Calculated properties

compound; space group; theory; result
CoNi₃Ge₂; P-1; r²SCAN; ρλ product along the least favorable axis 33.0 ×10⁻¹⁶ Ω m²
Mg₃AgAu₂; P4/mmm; r²SCAN; ρλ product along the least favorable axis 10.7 ×10⁻¹⁶ Ω m²
Pd₆Cu₂Zn; C2/m; r²SCAN; ρλ product along the least favorable axis 17.3 ×10⁻¹⁶ Ω m²
NbV₂B₆; P6/mmm; r²SCAN; ρλ product along the least favorable axis 8.85 ×10⁻¹⁶ Ω m²
La₂RuCuN; P4/mmm; r²SCAN; ρλ product along the least favorable axis 18.7 ×10⁻¹⁶ Ω m²
Ba₂Sr₃Ca₂; C2/m; r²SCAN; ρλ product along the least favorable axis 108 ×10⁻¹⁶ Ω m²
Rh₂HfSi; Cmcm; r²SCAN; ρλ product along the least favorable axis 21.2 ×10⁻¹⁶ Ω m²
ScVB₃; Cmcm; r²SCAN; ρλ product along the least favorable axis 22.7 ×10⁻¹⁶ Ω m²
Y2Ni4Ga3Si; P-4m2; r²SCAN; "ρλ product along the least favorable axis 20.6 ×10⁻¹⁶ Ω m²; degree of transport spin polarisation 14 %"
AgTe₂Se; I4/mmm; r2SCAN+rVV10; ρλ product along the least favorable axis 15.8 ×10⁻¹⁶ Ω m²
ZrRhPtAu; Pmmm; r²SCAN; ρλ product along the least favorable axis 69.8 ×10⁻¹⁶ Ω m²
Y₃Al₄Ge₂; C2/m; r²SCAN; ρλ product along the least favorable axis 31.4 ×10⁻¹⁶ Ω m²
Y₄AuPSe₂; P2/m; r²SCAN; ρλ product along the least favorable axis 32.4 ×10⁻¹⁶ Ω m²
Sc₄RuGa₃; Pmm2; r²SCAN; ρλ product along the least favorable axis 54.2 ×10⁻¹⁶ Ω m²
LaFeSi2; Cmcm; r²SCAN; ρλ product along the least favorable axis 49.5 ×10⁻¹⁶ Ω m²
NbFeNi₂; I4/mmm; r²SCAN; "ρλ product along the least favorable axis 13.5 ×10⁻¹⁶ Ω m²; degree of transport spin polarisation -6 %"
YScGa₆; P-6m2; r²SCAN; ρλ product along the least favorable axis 27.6 ×10⁻¹⁶ Ω m²
Sr₂SnGeSe₅; Cmc2₁; r2SCAN+rVV10; ρλ product along the least favorable axis 176 ×10⁻¹⁶ Ω m²
Sr2PdPtZn; Imm2; r²SCAN; ρλ product along the least favorable axis 22.3 ×10⁻¹⁶ Ω m²
ScHf₂Rh₂; Cmcm; r²SCAN; ρλ product along the least favorable axis 47.4 ×10⁻¹⁶ Ω m²
Zr₂TaMo; P4mm; r²SCAN; ρλ product along the least favorable axis 14.6 ×10⁻¹⁶ Ω m²
AgPd₂(PO₄)₂; Fddd; r²SCAN; "ρλ product along the least favorable axis 259 ×10⁻¹⁶ Ω m²; degree of transport spin polarisation -100 %"
Ca₂Au₃ZnSi₄; P-4m2; r²SCAN; ρλ product along the least favorable axis 29.3 ×10⁻¹⁶ Ω m²
Pb₂CdOsO₆; P2₁/c; r²SCAN; "ρλ product along the least favorable axis 62.8 ×10⁻¹⁶ Ω m²; degree of transport spin polarisation 100 %"
Y2NiIn3; Pmm2; r²SCAN; ρλ product along the least favorable axis 36.8 ×10⁻¹⁶ Ω m²
IrAu₃Zn₆; P2₁/m; r²SCAN; ρλ product along the least favorable axis 21.1 ×10⁻¹⁶ Ω m²
Nb₂AuGa; P4/mmm; r²SCAN; ρλ product along the least favorable axis 15.3 ×10⁻¹⁶ Ω m²
HfRhIn; P-62m; r²SCAN; "ρλ product along the least favorable axis 44.7 ×10⁻¹⁶ Ω m²; degree of transport spin polarisation 27 %"
Ba₃In₂PaO₉; P-3m1; r²SCAN; "ρλ product along the least favorable axis 92.1 ×10⁻¹⁶ Ω m²; degree of transport spin polarisation -95 %"
LiNiUS3; P21/m; r²SCAN; "ρλ product along the least favorable axis 870 ×10⁻¹⁶ Ω m²; degree of transport spin polarisation 89 %"
Y₂RuPdC; P4/mmm; r²SCAN; ρλ product along the least favorable axis 16.6 ×10⁻¹⁶ Ω m²
Ca₂Ni₅Zn₅; Pmmm; r²SCAN; ρλ product along the least favorable axis 21.4 ×10⁻¹⁶ Ω m²